Rb3ScTe3 (C2/m), element: Te
functional: r2SCAN, with a core hole
mean E_B(Te 3d5/2) with the core hole included: 571.31 eV
largest Te 3d5/2 core-level shift between any two sites: 0.48 eV